{"compound": "tetragonal BaSrTiSnO6", "space_group": "#82", "method": "rigid-ion Morse (force field)", "remark": "doubtful: the cell and its end members may not have kept one structure", "mixing enthalpy with respect to I4/m Sr2TiSnO6 and I4/m Ba2TiSnO6 [meV/atom]": 4.221}